Computed values

Sn4Ge2Se3Te3 (P2/m), -0.5% biaxial strain in the (001) plane by LDA -> strain energy 0.354 meV per atom, mean in-plane normal stress in the tension-positive convention -0.437 GPa
Sn2AuSr (Cmcm), +1% uniaxial strain along [100] by SevenNet-0 (machine-learned potential) -> strain energy 0.133 meV per atom, σ_uniaxial (tensile > 0) 0.146 GPa
HfAg2S2Se (C2/m), -1% uniaxial strain along [010] by PET-OMat-S (machine-learned potential) -> strain energy 0.415 meV per atom, σ_uniaxial (tensile > 0) -0.573 GPa
Ga2Al5Sb7 (R3m), -1% biaxial strain in the (0001) plane by SevenNet-l3i5 (machine-learned potential) -> strain energy 1.341 meV per atom, mean in-plane normal stress in the tension-positive convention -0.717 GPa
SnAg2SrS3Se (P1), +1.5% uniaxial strain along [010], other dimensions held by PET-OMat-S (machine-learned potential) (remark: doubtful: a control may not isolate what it is meant to, or may not be quite as described) -> strain energy 0.720 meV per atom, σ_uniaxial (tensile > 0) 0.567 GPa
MoO3-II (P21/m), -3% uniaxial strain along [100] by r2SCAN+rVV10 -> strain energy 6.570 meV per atom, σ_uniaxial (tensile > 0) -5.770 GPa
magnesium boronitride (Mg3BN3) (P4/mmm), -0.75% biaxial strain in the (100) plane by r2SCAN -> strain energy 1.411 meV per atom, mean in-plane normal stress in the tension-positive convention -2.638 GPa
stannite-type SnHgCu2Se4, +2% biaxial strain in the (001) plane by PET-OMat-S (machine-learned potential) -> strain energy 3.193 meV per atom, mean in-plane normal stress in the tension-positive convention 1.001 GPa
ordered Hg0.6Zn0.4S (R3m), -1% biaxial strain in the (11-20) plane by Stillinger-Weber (force field) -> strain energy 1.837 meV per atom, mean in-plane normal stress in the tension-positive convention -1.304 GPa
BiN2F5 (Immm), -1.5% biaxial strain in the (100) plane by r2SCAN+D3(BJ) -> strain energy 1.769 meV per atom, mean in-plane normal stress in the tension-positive convention -0.355 GPa
Si (Ia-3), +3% uniaxial strain along [110], other dimensions held by PBEsol -> strain energy 8.547 meV per atom, σ_uniaxial (tensile > 0) 4.937 GPa
In2CdCu2Se5 (Cm), -0.8% biaxial strain in the (001) plane by PBEsol -> strain energy 0.661 meV per atom, mean in-plane normal stress in the tension-positive convention -0.535 GPa